Simulation summary

tetragonal LaYSc$_{2}$O$_{6}$ [No. 123]
functional: mBEEF
reciprocal of the direction-averaged inverse hole effective mass: 0.748 m₀

cubic Sr$_{3}$GeO$_{5}$ [No. 215]
functional: r²SCAN
remark: doubtful
reciprocal of the direction-averaged inverse hole effective mass: 1.518 m₀

orthorhombic YScInN$_{3}$ [No. 44], -0.75% axial strain in the [001] direction
functional: MS2
remark: doubtful
reciprocal of the direction-averaged inverse hole effective mass: 0.629 m₀

rhombohedral SrAl$_{2}$TiO$_{6}$ [No. 155]
functional: optB88-vdW
reciprocal of the direction-averaged inverse hole effective mass: 1.323 m₀